First-principles data

formula & system & functional & remark & quadrupole coupling C_Q of ¹⁷O [MHz] \\
\hline
low-density a-InGaZnO$_4$ (ρ = 4.75 g/cm³) & O atom (bonded to 1 In, 1 Ga and 1 Zn; 2.64 Å from the defect) at an O vacancy holding one H (charge +1; as H on metal; the missing O was bonded to 2 Ga and 1 Zn; nearest metals Zn at 2.0 Å, Ga at 2.5 Å, Ga at 3.3 Å, In at 3.6 Å and In at 3.7 Å) & HSE06 on r²SCAN geometries & such values missed their lab check; a learned potential made the glass; includes a lasting rearrangement of the glass & 5.58 \\